Calculated properties

Within PBEsol on r2SCAN geometries, the mean line of the regular N atoms inside the electrode in a stack of TiN(001)/m-ZrO2(010)/TiN(001) stack (remark: one small model of the interface; the stack has a lower, rebuilt form) is found to have a standard deviation over atoms of the initial-state N 1s shift of 0.03 eV.
Within PBEsol on HSE06 geometries, the mean line of the regular N atoms inside the GaN in a stack of pseudomorphic Al0.5Ga0.5N on GaN(0001) (remark: one small model of the interface; the alloy is an ordered stand-in) is found to have a standard deviation over atoms of the initial-state N 1s shift of 0.04 eV.
The mean line of the regular N atoms inside the amorphous Si3N4 in a stack of SiO2 on Si3N4 was studied in PBEsol on HSE06 geometries (remark: one small model of the interface), where its standard deviation over atoms of the initial-state N 1s shift equals 0.38 eV.
Within PBEsol on HSE06 geometries, the mean line of the regular N atoms inside the GaN in a stack of GaN/Si3N4 heterostructure formed on the polar surfaces of GaN (remark: one small model of the interface) is found to have a standard deviation over atoms of the initial-state N 1s shift of 0.08 eV.